Formula, Symmetry, Case, Functional, Remark, Result
Ba2 O9 Sr1 Ti3, "Amm2, No. 38", -, DFT (r2SCAN), -, calculated Eg (direct) 2.784 eV
Bi2 Sb1 Te3, "P-3m1, No. 164", -, DFT-LDA, -, density of states at the Fermi energy 0.551 states/eV per atom
Se1 Te5 Zn6, "P3m1, No. 156", +2% uniaxial strain along [1-100], DFT (r2SCAN), -, hole effective mass (harmonic mean over directions) 0.288 m₀
La4 Pb1 Sb2, "I-42d, No. 122", +1.6% biaxial strain in the (001) plane, RPBE, "doubtful: the average over energy may be far from the value at the Fermi level itself, and can even change the other way", density of states N(E) averaged over approximately EF ± 0.4 eV 0.826 states/eV per atom
Ba1 Ca1 O1 Se1, "P4/mmm, No. 123", -, GW (G0W0@PBE), -, calculated Eg (direct) 2.888 eV
spinel magnesium gallium oxide, "Fd-3m, No. 227", -, MACE-MPA-0+D3(BJ) (machine-learned potential), -, mean atomic volume 10.5 Å³/atom
Ge1 S4 Sb2, -, "2D sheet, +2.4% uniaxial strain in its plane, at right angles to a shortest lattice vector, other dimensions held", rev-vdW-DF2, -, strain energy 2.847 meV per atom; 2D uniaxial stress σ (positive in tension) 2.069 N/m
O1 Zr3, "R32, No. 155", -1% uniaxial strain along [11-20], DFT-LDA, -, a-axis length 5.549 angstrom; c-axis lattice parameter 30.74 angstrom; density 7.094 g/cc; mean nearest-neighbour (NN) spacing 2.223 angstrom; minimum first-shell coordination distance d_min of Zr 2.216 angstrom; largest Zr–ligand distance in the first coordination shell 2.238 angstrom
PbMg2Se3, P-3m1, -, DFT (PBE), -, mean atomic volume 23.8 Å³/atom
indium(II) sulfide (InS), -, "2D sheet, +3.2% uniaxial strain in its plane, at right angles to a shortest lattice vector", DFT (r2SCAN), -, strain energy 6.048 meV per atom; 2D uniaxial stress σ (positive in tension) 1.844 N/m
Ge4 S1 Se1 Te2, "Pm, No. 6", -1% biaxial strain in the (001) plane, DFT-LDA, -, "strain energy 1.531 meV per atom; average in-plane normal stress (+ tensile, − compressive) -1.016 GPa"
H1 Mo1 V1, "Cm, No. 8", -, PET-OMat-S (machine-learned potential), -, G_VRH 64.60 GPa; Young's modulus (Voigt–Reuss–Hill average) 175.6 GPa; Voigt-Reuss-Hill Poisson ratio ν_VRH 0.359; polycrystalline P-wave velocity 6.161 km/s; transverse acoustic velocity vT in polycrystalline form 2.890 km/s; θD from elastic constants 441.1 K